Simulation summary

PET-MAD-S 1.6 (machine-learned potential) gives a neutral vacancy on the S sublattice in Ga2SSe2 (I41md) (30-atom cell, from the pure elements) a defect formation energy of 2.77 eV. r2SCAN predicts that a neutral vacancy on the Pd sublattice (site 1 of 3) in Pd5Cu2Sb (Fmmm) (32-atom cell, from the pure elements) has a defect formation energy of 0.80 eV. LDA gives neutral H in an interstitial position in cubic KCuF3 (40-atom cell, from the pure elements) (remark: doubtful: it includes the strain energy of another functional's geometry) a defect formation energy of 1.60 eV. HSE06 gives a neutral vacancy on the Cr sublattice (site 1 of 4) in Ta3Cr8Ga (P3m1) (36-atom cell, from the pure elements) (remark: doubtful: it includes the strain energy of another functional's geometry) a defect formation energy of 2.20 eV. r2SCAN gives a neutral Cu-on-Rh antisite in Rh2Cu (P-3m1) (27-atom cell, Rh-rich) a defect formation energy of 0.01 eV. r2SCAN+D3(BJ) gives neutral O in an interstitial position in ordered GaP0.75As0.25 (Cc) (32-atom cell, from the pure elements) a defect formation energy of -1.36 eV. PBEsol gives a neutral vacancy on the H sublattice (site 2 of 3) in CsB3H8 (Cmcm) (72-atom cell, from the pure elements) a defect formation energy of 1.56 eV. HSE06 gives a neutral vacancy on the Sc sublattice (13-fold site) in Sc6PtSn2 (P31m) (27-atom cell, from the pure elements) (remark: doubtful: it includes the strain energy of another functional's geometry) a defect formation energy of 1.80 eV. PBEsol predicts that a neutral In-on-Ti antisite in Ti3In (Pm-3m) (32-atom cell, In-rich) has a defect formation energy of 0.06 eV. r2SCAN gives neutral C in an interstitial position in Y2AuIn8 (P4/mmm) (33-atom cell, from the pure elements) a defect formation energy of 2.03 eV. r2SCAN predicts that neutral O in an interstitial position in Ba2CaAu (R3m) (28-atom cell, from the pure elements) has a defect formation energy of -5.82 eV. HSE06 predicts that a neutral vacancy on the Si sublattice (5-fold site) in BaFeSi3 (I4mm) (25-atom cell, from the pure elements) (remark: doubtful: it includes the strain energy of another functional's geometry) has a defect formation energy of -5.32 eV. OFR2 gives a neutral Te vacancy (site 3 of 9) in BiIn3Sb2Te9 (P1) (30-atom cell, from the pure elements) (remark: doubtful: it includes the strain energy of another functional's geometry) a defect formation energy of 1.50 eV. PET-OMAD-S (machine-learned potential) predicts that a neutral Au vacancy (next to 8 Ag and 4 Au) in Au3Ag2 (P4/m) (30-atom cell, Au-rich) has a defect formation energy of 1.03 eV. LDA predicts that a neutral Rh vacancy in ScRhNi4 (F-43m) (24-atom cell, from the pure elements) (remark: doubtful: it includes the strain energy of another functional's geometry) has a defect formation energy of 1.61 eV. rev-vdW-DF2 gives a neutral Ti vacancy (site 1 of 2) in Ti3Ta2NbRu6 (I4/mmm) (24-atom cell, from the pure elements) (remark: doubtful: it includes the strain energy of another functional's geometry) a defect formation energy of 1.85 eV. PBEsol gives a neutral Si-on-Mo antisite in VW2MoSi8 (P4/mmm) (48-atom cell, from the pure elements) a defect formation energy of 5.06 eV. HSE06 gives a neutral vacancy on the In sublattice (site 2 of 4) in In7AsSb6 (I-4m2) (28-atom cell, from the pure elements) (remark: doubtful: it includes the strain energy of another functional's geometry) a defect formation energy of 3.30 eV. LDA predicts that a neutral vacancy on the La sublattice (10-fold site) in La8Ge5Bi (I-4) (28-atom cell, from the pure elements) (remark: doubtful: it includes the strain energy of another functional's geometry) has a defect formation energy of 2.94 eV. r2SCAN predicts that a neutral Pd-on-Hf antisite in HfFePdAl (I-4m2) (32-atom cell, from the pure elements) has a defect formation energy of 0.78 eV. PBEsol gives a neutral Fe-on-Nb antisite (site 2 of 5) in Nb14WFe (P4/mmm) (32-atom cell, from the pure elements) a defect formation energy of -0.09 eV. PET-OMat-S (machine-learned potential) gives a neutral In-on-Sc antisite (site 2 of 3) in Y2Sc3InN6 (Pm) (24-atom cell, from the pure elements) a defect formation energy of 4.39 eV. PET-OMat-S (machine-learned potential) gives a neutral vacancy on the Pt sublattice in Mo6PtAg (Pm-3) (32-atom cell, from the pure elements) a defect formation energy of 4.23 eV. HSE06 predicts that a neutral Pd interstitial in Rb2PdF3Cl (Amm2) (28-atom cell, from the pure elements) (remark: doubtful: it includes the strain energy of another functional's geometry) has a defect formation energy of 1.51 eV.